Computed values

| Formula | Space group | Functional | Bulk modulus [GPa] |
|---|---|---|---|
| Ga(IO3)3 | P63 | r²SCAN | 37 |